crystal  space group  method  remark  mixing energy relative to InAlPAs and InAlSbAs in the P3m1 structure [meV atom⁻¹]
In3Al3Sb2PAs3  P31m  DFT (PBE)  doubtful: it includes the strain energy of another functional's geometry  -8.708